First-principles data

* Pmn21-HfO₂ (polar orthorhombic) as a freestanding (110) slab 5 cation layers thick, indexed on a 3.4 × 5.1 × 3.8 Å cell, with 2 H2O taken up on each face per 47 Å² cell: PBEsol on r²SCAN+rVV10 geometries (remark: the same calculation in r2SCAN+rVV10 missed its lab check) E_surf (mean of both faces, relative to the crystal and free H2O at 0 K) 0.32 J m-2, average adsorption energy E_ads per H₂O molecule, referenced to the clean slab (negative if favourable) -1.480 eV
* gas-phase reaction cyclo[CH2CH2CH2CH2CH2CH2] → cyclo[CH2CH2CH2CH2CH2CH] + H: a collision-limit estimate on ωB97M(2)//PBE0-D3(BJ) with Lindemann falloff (remark: not checked against measurements) log10 of an upper bound on the rate constant in s⁻¹ at 300 °C, in 100 Pa of N₂ -19.8
* bare Mo(110), B atom (in B2H5; bonded to 3 H and B, and to 2 Mo of the surface) of reacted B2H6 (split into B2H5 (on Mo) and H (on Mo)), coverage 0.89 per nm²: PBEsol ΔSCF on r²SCAN+rVV10 geometries (remark: its lab check passed, but had no case like this; other products may be lower) B 1s binding energy (referenced to the Fermi level, calibrated to one measured line) 188.92 eV
* wurtzite gallium nitride, Ca–vacancy complex (Ca(Ga)–Va(Ga)), in the lowest form on its migration path: HSE06 (remark: the pair may not be bound; a rival form or path lies close; not checked against measurements) lowest eigenvalue of the elastic dipole tensor in charge state -4, with the Fermi level at the VBM (positive for lattice expansion) 19.3 eV, intermediate principal value of the elastic dipole tensor (positive = expansive) for charge state -4, Fermi level at the VBM 20.5 eV, largest principal value of the elastic dipole tensor in charge state -4 with the Fermi level at the VBM (positive for lattice expansion) 24.8 eV
* PH₃(a) → PH₂(a) + H(a) on NiAl(110)-Al/Ni: rev-vdW-DF2 P-H bond length in the transition state (breaking bond) 1.93 Å, magnitude of the imaginary vibrational wavenumber at the saddle point, slab kept rigid 446 1/cm, net Bader charge of the adsorbate at the transition state -0.25 e, ZPE difference between transition state and initial state -0.10 eV
* the aqueous reaction H3PO4 + [B(OH)3(OSiH3)]⁻ → [P(O)(OH)2(OB(OH)3)]⁻ + SiH3(OH), undissociated molecules at 1 mol/L in pure water, no explicit solvent: ωB97M-V/SMD//B3LYP-D4 (remark: checked against only a few measurements) Gibbs free energy change for the reaction at 25 °C -42.2 kJ/mol, electronic energy of reaction -52.0 kJ/mol
* 3C-silicon carbide, Co at the Si position (Co(Si)), charge +1, no free-carrier scattering, 1e20 defects/cm³: PBEsol (partly with r²SCAN force constants) + T-matrix and Boltzmann transport (remark: the same calculation in r2SCAN missed its lab check on dopants that give free carriers; the defect's scattering is probably a little low; may not be converged in the phonon mesh; from a small supercell, whose images affect the defect strongly) phonon heat conductivity at a temperature of 200 K 390 W/mK, phonon heat conductivity at a temperature of 400 K 189 W/mK, phonon heat conductivity at a temperature of 600 K 130 W/mK
* gas-phase dissociative ionization e⁻ + AlMe2(GeH3) → AlMe(GeH3) + CH3⁺ + 2 e⁻: r²SCAN-D4//ωB97X-D3(BJ) (remark: not checked against measurements) 0 K thermochemical threshold energy 13.33 eV